Computed values

| Crystal | Theory | Shortest nearest-neighbor distance across the interface [Å] | Interface dipole barrier [eV] |
|---|---|---|---|
| Pd(111)/In4Sn3O12(001) interface | r²SCAN+rVV10 | 2.05 | -0.303 |